First-principles data

## InGa3B3As7 [No. 160]
PET-MAD-S 1.6 (machine-learned potential) results
remark: without LO-TO splitting
highest Γ-point phonon frequency: 651 1/cm

## alpha-CdSO4 [Pmn21]
DFT-PBEsol results
remark: without LO-TO splitting
highest Γ-point phonon frequency: 1090 1/cm

## BaSrLaBiO6 [No. 8]
SevenNet-0 (machine-learned potential) results
remark: without LO-TO splitting
highest Γ-point phonon frequency: 576 1/cm

## NaCuBi2O2Se2 [P-4m2]
MACE-MPA-0 (machine-learned potential) results
remark: without LO-TO splitting
highest Γ-point phonon frequency: 393 1/cm